Q: What does revPBE give for the BiRh2SbZr2(11-20) surface (space group R3m) (t_film = 6.8 Å) (remark: doubtful: it includes the strain energy of another functional's geometry)?
A: The surface energy per unit area is 1.32 J/m².

Task: estimate the revPBE result for the CuNi(100) surface (space group C2/m) (t_film = 12.1 Å).
Answer: electronic DOS in a window of about ±0.2 eV centered on the Fermi energy 1.111 states/eV per atom, degree of spin polarisation around EF -51.50 % and largest on-site spin moment 0.341 μB